Simulation summary

| Formula | Symmetry | Case | Functional | Remark | Result |
|---|---|---|---|---|---|
| amorphous HfO2 on amorphous In3GaZn2O8 | - | Hf atom (bonded to 5 O at 1.96 to 2.07 Å; 2.3 Å from the defect's centre; 2.1 Å into the amorphous HfO2 from the interface) at an O vacancy with added 2 H (charge +4; at the interface) in a stack | PBEsol ΔSCF on HSE06 geometries | atoms' shifts narrowly missed their lab check; one small model of the interface; includes a wider rearrangement of the stack; the passivant doesn't stay bonded at the defect; the frozen core made Hf's shifts 21% too large in test molecules | change in the same atom's Hf 4f binding energy on introducing the defect 0.82 eV; Hf 4f ΔBE, initial-state part (with defect minus without, same atom) 0.78 eV; final-state contribution to the Hf 4f core-level shift relative to the same atom without the defect 0.04 eV |
| monoclinic HfO2 | P21/c | S on O's site next to interstitial Cu, charge -1, on the O site with 3 Hf at 2.04 to 2.14 Å, atom: Hf with 6 O at 2.13 to 2.36 Å, 1 S at 2.38 Å and 1 Cu at 2.65 Å, 2.2 Å from the defect | HSE06 ΔSCF on r²SCAN geometries | such values missed their lab check, which had only other elements; the frozen core may make Hf's shifts 10 to 20% too large | Hf 4f XPS chemical shift relative to the defect-free host -1.54 eV |